[r²SCAN with HSE06 band edges] Mg3ZnO4 [Cm], Li on Zn's site, in the growth that favours it most (remark: further charges may be stable): defect formation energy at the valence band maximum (q = 0) = 1.45 eV, defect formation energy at the valence band maximum (q = -1) = 2.98 eV
[r²SCAN with HSE06 band edges] Sr2P2S6 [P21/c], strontium monovacancy, growth conditions most conducive to defect formation (remark: further charges may be stable): formation energy ΔEf with the Fermi level at the center of the bandgap = 0.01 eV